Computed values

DFT-r2SCAN gives NiSc2N2 in I4/mmm, no. 139 a reflectivity for light of wavelength 450 nm of 24 %, a reflectivity for light of wavelength 550 nm of 28 %, a reflectivity for light of wavelength 633 nm of 28 % and a reflectivity for light of wavelength 650 nm of 29 %.
r2SCAN+rVV10 predicts that ScAs3S6 in P21/m, no. 11 has a 3d orbital population per Sc atom (occupied states) of 1.7, a 4s orbital population per As atom (occupied states) of 1.9, a VBM-referenced center of mass of the occupied As 4s partial DOS of -10.61 eV, a 4p orbital population per As atom (occupied states) of 2.6, a 3p orbital population per S atom (occupied states) of 4.5 and a VBM-referenced center of mass of the occupied S 3p partial DOS of -3.23 eV.
DFT-r2SCAN gives La2MgZn4Ga3 in P-4m2, no. 115 a bulk resistivity times mean free path along the axis where the product is largest of 28.1 ×10⁻¹⁶ Ω m².
DFT-r2SCAN gives Li3GdP2 in P-3m1, no. 164 a V/N of 16 Å³ per atom.
DFT-r2SCAN predicts that Sc6Ru2Al in Immm has a Fermi-level DOS projected onto Sc 3d orbitals (per eV per Sc atom) of 0.77, a Fermi-level DOS projected onto Ru 4d orbitals (per eV per Ru atom) of 0.33 and a Fermi-level DOS projected onto Al 3p orbitals (per eV per Al atom) of 0.31.
r2SCAN+rVV10 shifted to the HSE06 gap gives K4Tb3HoS8 in R-3m, no. 166 a n_⊥c (λ = 589 nm) of 2.31 and a refractive index at 589 nm for light polarized along c of 2.18.
DFT-r2SCAN gives Y3AuZn2 in P4/mmm, no. 123 an average Bader volume per Y atom of 16.9 Å^3, an average Bader volume per Au atom of 31.3 Å^3 and an average Bader volume per Zn atom of 27.2 Å^3.
DFT-r2SCAN gives BaMg2Si2 in I4/mmm, no. 139 an average Ba Bader charge of 1.19 e, an average Mg Bader charge of 1.49 e and an average Si Bader charge of -2.09 e.